DFT results

| crystal | system | method | remark | result |
|---|---|---|---|---|
| amorphous SiO₂ surface with an OH density of 4.1 nm⁻² | reaction O-[C4H12NSi]* + CoCp2 → O-Co(C5H5)* + [C4H12NSi]C5H5 (CoCp2 = bis(cyclopentadienyl)cobalt) at a full inhibitor layer of bis(dimethylamino)dimethylsilane (bound by SiMe2(NMe2)2 + H* → SiC4H12N* + C2H7N; 2.1 per nm²), 1.45 nm² periodic slab, gas held at 10 Pa | transition-state theory on optB88-vdW//r2SCAN+rVV10 | not checked against measurements; from a constrained structure, not a true saddle; its electronic state is in doubt; one patch of a glass that a learned potential made; the slab has a lower form; with estimated vibrations | log10 of the first-order rate constant for reaction of the adsorbed species, in s⁻¹, at 250 °C -31.1 |
| amorphous Si₃N₄ surface with 4.3 NH₂ nm⁻² and 4.3 NH nm⁻² | reaction WF6 → WF5* + F* at a full inhibitor layer of acetylacetone (enol) (bound by Hacac + NH2* → C5H7O2* + NH3; 3.4 per nm²), less one molecule per cell,, 1.16 nm² periodic slab, gas held at 10 Pa | transition-state theory on rev-vdW-DF2//r2SCAN+rVV10 | not checked against measurements; an unconfirmed saddle; its edge-sharing tetrahedra may be unusually reactive; one patch of a glass that a learned potential made; the slab has a lower form; with estimated vibrations | log10 of the first-order rate constant for reaction of the adsorbed species, in s⁻¹, at 400 °C 0.0 |
| bare Ru(0001) | reaction Ru(PhEt)(Et-chd) → Ru(PhEt)* + Et-chd* (Ru(PhEt)(Et-chd) = (1-ethyl-1,4-cyclohexadiene)(ethylbenzene)ruthenium) at a full inhibitor layer of ethanol (bound by EtOH → C2H5O* + ½ H2; 5.7 per nm²), 1.57 nm² cell, gas at 10 Pa | transition-state theory on optB88-vdW//r2SCAN+rVV10 | not checked against measurements; from a constrained structure, not a true saddle; the inhibitors move aside, over an unknown barrier; with estimated vibrations | log10 of the first-order rate constant for reaction of the adsorbed species, in s⁻¹, at 250 °C -34.9 |
| amorphous Al₂O₃ surface with an OH density of 7.2 nm⁻² | reaction [C6H6N]* + MoOCl4 → Cl* + [C6H6N]MoOCl3 at a full inhibitor layer of aniline (bound by aniline + OH* → C6H6N* + H2O; 4.5 per nm²), 1.11 nm² periodic slab, gas held at 10 Pa | transition-state theory on optB88-vdW//r2SCAN+rVV10 | not checked against measurements; a higher saddle may lie on the way; from a constrained structure, not a true saddle; one patch of a glass that a learned potential made; the adsorbed precursor is ionized, so this holds only at about one per cell; the constraint may raise the top; the slab has a lower form; with estimated vibrations | log10 of the first-order rate constant for reaction of the adsorbed species, in s⁻¹, at 400 °C -15.1 |